Calculated properties

TM run on 1T-TaS2 (P-3m1), Ru substituting for Ta, 25% Ru finished: density of states N(E) averaged over approximately EF ± 0.4 eV = 0.290 states/eV per atom
r²SCAN run on (110)-oriented Hf4NbC2N3 surface (#107), t_film = 4.5 Å finished: work function Φ = 3.07 eV
HSE06+D3(BJ) run on W3MoS6Se2 (#44), tellurium on the selenium site, 1 in every 4 substituted finished: computed width of the largest electronic gap close to EF = 1.121 eV, computed energy gap between occupied and unoccupied states = 1.121 eV
GGA-PBEsol run on titanium trichloride (TiCl3), nanosheet finished: mean distance to the closest neighbouring atom = 2.396 Å, thickness d from the bottommost to the topmost atom = 2.802 Å, a = 5.898 Å, average distance between Ti and its 6 nearest neighbours = 2.396 Å
WC run on (11-20)-oriented HgGeSe surface (#156), t_film = 7.9 Å finished: CBM depth below vacuum = 4.02 eV
r²SCAN run on zirconium tantalum carbide (Zr3Ta2C5) (#12) finished: a = 10.82 Å, b lattice parameter = 3.248 Å, c = 7.973 Å, mass density = 9.483 g cm⁻³, mean distance to the closest neighbouring atom = 2.272 Å, β (conventional cell) = 119.6 deg
HSEsol run on Pd2AuAgSn4 intermetallic (#164), neutral carbon interstitial, simulation box of 32 atoms finished: density of states N(E) averaged over approximately EF ± 0.4 eV = 0.322 states/eV per atom
HSE run on PtNi5 intermetallic (#123), (110) facet, t_film = 3.6 Å (remark: doubtful: the run may have ended in a false, metastable or unconverged electronic or spin state) finished: work function Φ = 4.83 eV
r²SCAN run on strontium tantalum vanadium oxide (SrTa2V2O11) (#8) finished: a = 9.527 Å, b lattice parameter = 5.549 Å, c = 9.514 Å
vdW-DF-cx run on titanium oxide (Ti6O) (#65), (100) facet, t_film = 8.8 Å finished: density of states N(E) averaged over approximately EF ± 0.2 eV = 1.330 states/eV per atom
GGA-PBEsol run on iron rhodium sulfide (FeRhS4) (#14), (001) facet, t_film = 11.0 Å finished: work function Φ = 4.92 eV
rMS-RPBEl run on MnFe2CoPt2 (P4mm), (110) surface, 7.4 Å film (remark: doubtful) finished: work function Φ = 4.63 eV